{"formula": "monoclinic ZrPbK2S4", "sg": "P2/m", "xc": "r2SCAN+rVV10", "mean Bader charge (K) [e]": 0.80, "mean Bader charge (Pb) [e]": 1.06, "mean Bader charge (Zr) [e]": 2.20, "mean Bader charge (S) [e]": -1.22}
{"formula": "tetragonal PdCa2H6", "sg": "I4/mmm", "xc": "r²SCAN", "mean Bader charge (Ca) [e]": 1.49, "mean Bader charge (Pd) [e]": -0.20, "mean Bader charge (H) [e]": -0.46}